DFT results

Within harmonic transition-state theory on optB88-vdW//rev-vdW-DF2, the elementary step HCOOH* → COOH* + H* on CO-covered Ir(111) with 3.9 preadsorbed CO per nm² (cell cross-section 1.03 nm^2) (remark: the same calculation in rev-vdW-DF2 missed its lab check on clean surfaces' barriers; any barrier to entering the layer is left out) is found to have a log10 of the reactive sticking coefficient at 300 °C, neglecting site blocking by the layer of -5.3.

the reaction Ru(chd)(CO)3* → Ru(CO)3* + chd* on Ru(10-15) precovered with 5.9 NH per nm² (1.69 nm² cell, chd: 1,3-cyclohexadiene) was studied in harmonic transition-state theory on rev-vdW-DF2 (remark: this method missed its lab check on clean surfaces' barriers; the layer rearranges into a higher form than its reference, and a lower one may exist; the search may have missed a lower arrangement of the layer; DFT didn't follow the whole path; may be too fast, as any rise to the separated fragments isn't counted), where its log10 of the reactive sticking coefficient at 300 °C, neglecting site blocking by the layer equals 0.0.